First-principles data

When Sc3Cd2In [P-3m1] is calculated with r2SCAN+rVV10 (remark: the magnetic order is undecided), the maximum local magnetic moment is 0.17 μB, the μ_0M_s is 0.00 T, the absolute value of the spin polarization at E_F is 0.00 % and the FM stabilisation energy against the most favourable competing order is -3 meV per magnetic atom.